Calculated properties

Calculations on the (110) surface of Ti4CO (I41md) (9.9 Å film) with PBEsol yield a density of states within about 0.2 eV of the Fermi energy of 1.076 states/eV per atom.
With r2SCAN, we obtain for SrIrNiZn (R3m) a density of states within about 0.2 eV of the Fermi energy of 0.507 states/eV per atom and a Fermi velocity averaged over the Fermi surface of 4.136 10⁵ m/s.
With HSE03+SOC, we obtain for the (100) surface plane of Y2Pt2Bi (P4/mbm) (film 15.8 angstroms in thickness) (remark: doubtful) a density of states within about 0.2 eV of the Fermi energy of 0.392 states/eV per atom.
With r2SCAN, we obtain for the (100) surface plane of YRh2B2C (I4/mmm) (film 9.4 angstroms in thickness) a density of states within about 0.2 eV of the Fermi energy of 0.272 states/eV per atom.
With HSE06, we obtain for the (010) surface plane of Sr3InAlSi2 (Imm2) (film 7.2 angstroms in thickness) (remark: doubtful) a density of states within about 0.2 eV of the Fermi energy of 0.473 states/eV per atom.
With r2SCAN, we obtain for the (001) surface of TaRh2 (Cmcm) (7.8 Å film) a density of states within about 0.2 eV of the Fermi energy of 0.730 states/eV per atom.
With HISS, we obtain for the (100) surface of Y3Pd2 (P4/mbm) (3.8 Å film) a density of states within about 0.2 eV of the Fermi energy of 0.871 states/eV per atom.
Calculations on the (010) surface plane of Sc5SeS5 (P-1) (film 16.4 angstroms in thickness) with HSE06 yield a density of states within about 0.2 eV of the Fermi energy of 0.273 states/eV per atom.
Calculations on the (010) surface of SrLaO4 (Cm) (4.1 Å film) with PBEsol yield a density of states within about 0.2 eV of the Fermi energy of 1.127 states/eV per atom.
Calculations on the (101) surface plane of PdNi2Al3 (P4/mmm) (film 11.1 angstroms in thickness) with r2SCAN-L yield a density of states within about 0.2 eV of the Fermi energy of 0.469 states/eV per atom.
Calculations on a (11-20) film of AgCu2 (about 8 Å thick ({211} on the underlying cubic axes)) with r2SCAN yield a density of states within about 0.2 eV of the Fermi energy of 0.288 states/eV per atom.
With HSE06, we obtain for the (001) surface plane of Ti5Co6Ni (Immm) (film 11.8 angstroms in thickness) a density of states within about 0.2 eV of the Fermi energy of 0.516 states/eV per atom.
With HSE12, we obtain for a (110)-oriented film of YbIr (approximately 12 Å thick, with Co on the outermost Ir sites) a density of states within about 0.2 eV of the Fermi energy of 0.271 states/eV per atom, a DOS spin polarization near E_F of -2.75 % and a maximum site-projected spin moment of 1.981 μB.
With r2SCAN, we obtain for a (110)-oriented film of CaLaCuGa (approximately 10 Å thick, with Ba on the outermost Ca sites) a density of states within about 0.2 eV of the Fermi energy of 0.577 states/eV per atom.
Calculations on the (001) surface plane of Hf2TaGe6 (C222) (film 6.9 angstroms in thickness) with r2SCAN (remark: doubtful) yield a density of states within about 0.2 eV of the Fermi energy of 0.589 states/eV per atom.
Calculations on the (100) surface of Sc2Cu2Sn (P4/mbm) (10.6 Å film) with PBEsol (remark: doubtful) yield a density of states within about 0.2 eV of the Fermi energy of 0.777 states/eV per atom.
Calculations on the (100) surface plane of Sr2SnSb2 (P4/mbm) (film 16.4 angstroms in thickness) with HSE06 (remark: doubtful) yield a density of states within about 0.2 eV of the Fermi energy of 0.217 states/eV per atom.
With r2SCAN+D3(BJ), we obtain for CaMg3Zn (P21/m) a density of states within about 0.2 eV of the Fermi energy of 0.476 states/eV per atom.
Calculations on MoCo3Si5 (P3m1) with PBEsol yield a density of states within about 0.2 eV of the Fermi energy of 0.229 states/eV per atom, a Voigt–Reuss–Hill shear modulus of 90.36 GPa, a Hill Young's modulus E_H of 235.7 GPa, an elastic constant C11 of 329.8 GPa, an elastic constant C12 of 144.6 GPa and an elastic constant C13 of 131.7 GPa.
With HSE06, we obtain for the (110) surface plane of In6AsSb5 (Amm2) (film 8.4 angstroms in thickness) a density of states within about 0.2 eV of the Fermi energy of 0.267 states/eV per atom.
Calculations on the (110) surface plane of BaAg2Sb2 (P4/nmm) (film 7.2 angstroms in thickness) with r2SCAN yield a density of states within about 0.2 eV of the Fermi energy of 0.553 states/eV per atom.
With r2SCAN, we obtain for the (100) surface plane of Re3Ru (Imm2) (film 8.2 angstroms in thickness) a density of states within about 0.2 eV of the Fermi energy of 0.701 states/eV per atom.
With HSE03, we obtain for the (10-10) surface plane of YCuPb (P63mc) (film 3.9 angstroms in thickness) a density of states within about 0.2 eV of the Fermi energy of 0.505 states/eV per atom.
With HSE06, we obtain for AgIn (P6/mmm) a density of states within about 0.2 eV of the Fermi energy of 0.326 states/eV per atom.
With HSE06, we obtain for the (100) surface plane of GdCu2Ge2 (I4/mmm) (film 6.0 angstroms in thickness) a density of states within about 0.2 eV of the Fermi energy of 0.372 states/eV per atom, a DOS spin polarization near E_F of 29.81 % and a maximum site-projected spin moment of 7.298 μB.
With LDA, we obtain for YNiIn2 (Cmcm) a density of states within about 0.2 eV of the Fermi energy of 0.495 states/eV per atom.
With PBEsol, we obtain for the (11-20) surface plane of CaLaPt4In2 (P-6m2) (film 4.6 angstroms in thickness) a density of states within about 0.2 eV of the Fermi energy of 0.526 states/eV per atom.
Calculations on GdCuGe (P63/mmc) with PBEsol yield a density of states within about 0.2 eV of the Fermi energy of 0.284 states/eV per atom, a DOS spin polarization near E_F of 54.01 %, a Voigt–Reuss–Hill shear modulus of 59.38 GPa, a Hill Young's modulus E_H of 147.1 GPa, an elastic constant C11 of 207.4 GPa and an elastic constant C12 of 61.06 GPa.
With r2SCAN, we obtain for ScHfIrPd (F-43m) a density of states within about 0.2 eV of the Fermi energy of 0.580 states/eV per atom and a Fermi velocity averaged over the Fermi surface of 5.060 10⁵ m/s.
Calculations on the (10-10) surface plane of Y3Rh2NiIn3 (P-62m) (film 19.3 angstroms in thickness) with r2SCAN yield a density of states within about 0.2 eV of the Fermi energy of 0.620 states/eV per atom.
With LDA, we obtain for the (100) surface plane of Zr3FeCu (C2/m) (film 7.8 angstroms in thickness) a density of states within about 0.2 eV of the Fermi energy of 1.145 states/eV per atom.
With vdW-DF2, we obtain for the (11-20) surface plane of Mn2Co2SiGe (P-6m2) (film 6.0 angstroms in thickness) a density of states within about 0.2 eV of the Fermi energy of 1.050 states/eV per atom, a DOS spin polarization near E_F of -0.51 % and a maximum site-projected spin moment of 2.445 μB.